First-principles data

CH$_{2}$CH* + O* -> CH$_{2}$C* + OH* on Ni (111) by harmonic transition-state theory on RPBE//rev-vdW-DF2 -> log10 of the site-normalized forward rate constant in s⁻¹ at unit coverages, 200 °C 2.7, log10 of the site-normalized forward rate constant in s⁻¹ at unit coverages, 300 °C 4.6, log10 of the site-normalized forward rate constant in s⁻¹ at unit coverages, 400 °C 5.9, log10 of the reverse rate constant in s⁻¹ at 300 °C, per site at unit coverages 3.3
amorphous InGaZnO_x (In/Ga/Zn molar ratio 4/1/1), O atom (bonded to 2 In, 1 Ga and 1 Zn; 3.23 Å from the defect) at an O vacancy (charge 0; the missing O was bonded to 1 In and 2 Ga; nearest metals Ga at 1.4 Å, In at 1.9 Å, Ga at 2.0 Å, In at 3.5 Å and In at 3.6 Å) by HSE06 on r2SCAN geometries (remark: such values missed their lab check; a learned potential made the glass) -> ¹⁷O quadrupolar coupling constant C_Q -3.56 MHz
the gas-phase reaction Ga(NMe2)3 + H2S → Ga(NMe2)2(SH) + HNMe2 by transition-state theory on PBE0-D3(BJ) (remark: not checked against measurements; the reactants first form a complex; the barrier from the reactants' complex may be much higher) -> log10(k′/s⁻¹), with k′ the pseudo-first-order rate constant at 100 Pa co-reactant and 200 °C 3.7, log10(k′/s⁻¹), with k′ the pseudo-first-order rate constant at 100 Pa co-reactant and 300 °C 3.4, log10(k′/s⁻¹), with k′ the pseudo-first-order rate constant at 100 Pa co-reactant and 400 °C 3.3
Al$_{7}$BN$_{8}$ in #8, antimony substitutional on aluminum, ordered compound, not a random alloy, Wyckoff site 4b, 4 × N at d$_{avg}$ = 1.90 Å by DD-RSH-CAM (remark: the carriers may be the host's own; a charge may not be stable) -> lowest stable charge state q -3 e
amorphous InGaZnO$_{4}$ quenched at 270 K/ps, O atom (bonded to 1 Ga and 3 Zn; 3.23 Å from the defect) at interstitial H (charge -1; as a hydroxyl; nearest metals Ga at 2.5 Å, Ga at 2.6 Å, Zn at 2.6 Å, Ga at 2.8 Å and Zn at 2.9 Å) by LAK on r2SCAN geometries (remark: such values missed their lab check; a learned potential made the glass; it may ionize in a larger cell; metals trap two of the electrons, and in HSE06 such forms are almost never as stable as charge +1) -> ¹⁷O quadrupolar coupling constant C_Q 3.05 MHz
Si$_{4}$O$_{5}$N$_{2}$ in the amorphous state, one Ne atom, most stable site in a single supercell, center 2.91 Å from the nearest unperturbed host atom, shortest guest–host distance d(Ne–O) = 2.93 Å by r2SCAN on r2SCAN+rVV10 geometries (remark: not checked against measurements; a learned potential made the glass) -> E$_{sol}$ (vs. free gas, < 0 if bound) -0.06 eV
a-Al$_{2}$O$_{3}$ slab with 7.2 surface OH per nm², reaction Hf(OiPr)4 → Hf(OiPr)3* + OiPr* (Hf(OiPr)4 = tetraisopropoxohafnium), simulation cell cross-section 2.22 nm² by r2SCAN+rVV10 (remark: this method missed its lab check on barriers; a higher saddle may lie on the way; an unconfirmed saddle; one patch of a glass that a learned potential made; other bonds change too; the saddle may be that of another motion; the slab has a lower form) -> E$_{TS}$ − E(separated reactants) -2.71 eV
β-phase Si$_{3}$N$_{4}$(0001) with surface group densities of 6.0 nm⁻² (NH$_{2}$) and 6.0 nm⁻² (NH), reaction N-H* + MoCl5 → N-MoCl4* + HCl (first ligand exchange), periodic surface cell, 1.50 nm² by HSE06-D3(BJ)//r2SCAN+rVV10 with a ωB97M-V cluster correction (remark: r2SCAN+rVV10 missed its lab check on barriers; a lower path may exist; includes a rearrangement after desorption) -> overall barrier height, largest energy difference between any state and a later, higher one, counting desorption 0.39 eV